First-principles data

We ran DD-PBE0 on HSE06 geometries on the point defect Os_i in silicon (charge +1, spin 1/2, about D2d symmetry, nucleus: Si with 4 Si at 2.35 to 2.36 Å, 4.53 Å from the atom with the most spin, mean of 4 alike) (remark: sensitive to the k-mesh; the isotropic part lacks core polarization) and found that its ²⁹Si isotropic hf coupling (Axx + Ayy + Azz)/3 is -22.2 MHz and its A_dip(²⁹Si) (A∥ = A_iso + 2A_dip) is -2.10 MHz.

We ran PBEsol on HSE06 geometries on As on Si's site next to interstitial C in 4H-SiC in P63mc (4H polytype, charge 0, spin 1/2, on the hexagonal site of Si, about Cs symmetry, nucleus: Si with 5 C at 1.85 to 2.16 Å, 2.16 Å from the atom with the most spin, mean of 2 alike) (remark: the isotropic part lacks core polarization) and found that its ²⁹Si isotropic hf coupling (Axx + Ayy + Azz)/3 is -44.7 MHz and its A_dip(²⁹Si) (A∥ = A_iso + 2A_dip) is -2.37 MHz.

When the point defect As_Si in beta-silicon nitride in No. 176 (charge 0, spin 1/2, about Cs symmetry, nucleus: Si with 4 N at 1.72 to 1.74 Å, 5.87 Å from the atom with the most spin, mean of 2 alike) is calculated with PBEsol on HSE06 geometries (remark: this charge is never the stable one; the isotropic part lacks core polarization), the ²⁹Si isotropic hf coupling (Axx + Ayy + Azz)/3 is -13.3 MHz and the A_dip(²⁹Si) (A∥ = A_iso + 2A_dip) is -0.73 MHz.